Computed values

N vacancy with 2 H atoms added near the interface between SiO₂ and the polar faces of GaN, Ga-face GaN(0001)/SiO₂, interface no. 1, 1.3 Å on the GaN side; HSE06 (remark: one site in one model; the defect moves or rebonds away from this site; includes a wider rearrangement of the stack; not checked against measurements); binding energy (positive if bound) relative to 2 separate atoms of interstitial H 4.8 Å into the GaN (Fermi level at the CBM of GaN): 3.83 eV